| crystal | space group | system | method | remark | result |
|---|---|---|---|---|---|
| tetragonal Co2Ni(001) surface | I41/amd | t_film = 15.5 Å | PET-OMat-S (machine-learned potential) | - | specific surface energy 2.46 J/m² |
| CaAgBi | P63mc | (10-10) surface, 4.2 Å film | BEEF-vdW | - | EA 3.85 eV |
| monoclinic Cu2NiSnO4 | P2/m | Cu-site Cd (site 1 of 2), substituted fraction x = 1/8 | BEEF-vdW | doubtful: the moment doesn't fit the electron count, so bands are partly filled on this k-mesh | net μ_spin per cell 7.722 μ_B; highest spin moment of any atom 1.516 μ_B |
| Ti2RhN | R-3m | (11-20) surface, 8.7 Å film | HSE06 | - | workfunction 3.49 eV |